According to optB88-vdW, CuGeInS₄ in I-4 has a volume of 22.8 Å³ per atom.
According to TPSS, Al₄Mo₂Y in I4/mmm has a formation energy of -0.38 eV per atom.
At the evGW@r2SCAN level, GaAl3AsSb3 in R3m shows a calculated band gap of 1.25 eV.
According to HSE06, Na2MgZrTe4 in P2/m has a calculated band gap of 0.74 eV.
At the PBEsol level, AgPt₂ in P-3m1 shows a calculated band gap of 0.00 eV.
According to PBEsol, thorium oxide in Fm-3m has a lowest optical phonon at the zone centre (negative if imaginary) of 282.9 cm⁻¹, a mean lattice thermal conductivity at 300 K of 17.76 W/(m K) and a mean lattice thermal conductivity at 300 K with a single isotope of each element of 17.78 W/(m K). Experimentally, it has a thermal conductivity of 10 W/(m K) (cubic, ceramic, 293 K).
At the rVV10 level, Sn5GeAs6 in Cm shows a volume of 28.6 Å³ per atom.
At the PET-OMat-S (machine-learned potential) level, Ir₃Re in P6₃/mmc shows a volume of 14.6 Å³ per atom.
At the r2SCAN+rVV10 level, Mo₄Ru₃W in P4/mmm shows a density of states within about 0.2 eV of the Fermi level of 1.161 states/eV per atom.
At the r2SCAN level, TiAgCu in I4mm (on the lattice of ZrAgCu) shows a mean distance to the nearest neighbour of 2.779 Å and a mean distance from the Ti site to its 10 nearest neighbours of 2.853 Å.
At the sX-LDA level, CaS₂Se₃Sn₄ in Cm shows a calculated smallest direct gap of 0.540 eV.
At the GW (G0W0@HSE06) level, CdNa₂S₃SeSn in Cm shows a calculated band gap of 3.14 eV.